NiCo(PO4)2 (P21/m) by r2SCAN+U → band gap pressure coefficient 27.8 meV/GPa, calculated volume deformation potential of the band gap aV -1.95 eV, calculated direct-gap volume deformation potential aV -2.01 eV, logarithmic volume derivative of the magnetic moment 0.42, hydrostatic bulk modulus 69.9 GPa
Sr2RhPt3Sn4 (P-4m2) by r2SCAN meta-GGA → average partial charge on strontium by Bader partitioning 1.44 e, average partial charge on rhodium by Bader partitioning -0.71 e, average partial charge on platinum by Bader partitioning -1.35 e, average partial charge on tin by Bader partitioning 0.47 e
LiFe2Br8 (P-1) by HSE06 hybrid DFT → max. abs. magnetic moment per Fe atom (within atomic spheres) 3.88 μB, max. abs. magnetic moment per Br atom (within atomic spheres) 0.18 μB
K3Ag2Br7 (I4/mmm) by r2SCAN+rVV10 → ε″ (interband, 3 eV) 0.16, ε″ (interband, 5 eV) 0.75
Y2ScVO6 (R3) by HSE06 hybrid DFT → calculated band gap 3.1 eV
Mg2Pd6P (Immm) by r2SCAN meta-GGA → average partial charge on magnesium by Bader partitioning 1.62 e, average partial charge on palladium by Bader partitioning -0.59 e, average partial charge on phosphorus by Bader partitioning 0.31 e
Mg4Sb2N (I4/mmm) by r2SCAN meta-GGA → R(450 nm) 33 %, R(550 nm) 23 %, R(633 nm) 19 %, R(650 nm) 18 %
ScCrTaO6 (P4_2nm) by r2SCAN+U → valence band edge splitting ΔEv between spin channels 0.19 eV, energy of the other spin channel's band edge above the conduction band minimum 1.76 eV
ordered Ta0.5Nb0.5 (P2_1/m) by r2SCAN meta-GGA → modulus of rigidity (G) 48.2 GPa, Young's modulus of elasticity 133 GPa, Poisson's coefficient ν 0.38, crystal density 12.6 g/cm³, hydrostatic bulk modulus 189 GPa, universal elastic anisotropy index 0.11
Cu2NiF6 (C2/c) by r2SCAN+U → calculated smallest direct gap 1.78 eV
CsCO3 (P2_1/c) by r2SCAN meta-GGA → E above hull 52 meV per atom, crystal binding energy relative to isolated atoms 4.89 eV per atom, crystal density 3.59 g/cm³
CaBeSi2O6 (C2/c) by r2SCAN meta-GGA → valence-band hole effective mass at an angle of 16° to the reciprocal axis a* 1.7 m₀, m* of holes at 16° from the c-axis 6.0 m₀, b-axis hole effective mass 9.3 m₀